Computed values

With PBEsol, we obtain for SrMgAl4 (F-43m) a bulk modulus of 55 GPa.
With MACE-MPA-0+D3(BJ) (machine-learned potential), we obtain for Ag4HgGe2O7 (Cc) a bulk modulus of 65 GPa.
With PET-OMat-S (machine-learned potential), we obtain for SrZn2Te3 (P-3m1, No. 164) a bulk modulus of 43 GPa.
Calculations on RbTlHg2Sb2 (P-3m1, No. 164) with vdW-DF2 yield a bulk modulus of 18 GPa.
With SevenNet-0+D3(BJ) (machine-learned potential), we obtain for Ga4BAs2Sb3 (Imm2, No. 44) a bulk modulus of 60 GPa.
Calculations on TiTa2Mo5 (I4/mmm) with EAM (force field) yield a bulk modulus of 223 GPa.
Calculations on Sr2Co3Sb4 (P-4m2, No. 115) with PBEsol yield a bulk modulus of 73 GPa.
With MACE-MPA-0 (machine-learned potential), we obtain for K2Sn2O5 (C2/m, No. 12) a bulk modulus of 43 GPa.